Computed values

Crystal, Space group, System, Functional, Result
Sr2TiNbO6, I4/m, lattice fixed to that of Sr2AlNbO6, HSE06, N(E) within ~0.2 eV of E_F 0.157 states/eV per atom
ZnNi2AuN, P4/mmm, -, AM05, cell volume per atom 11.3 Å³ per atom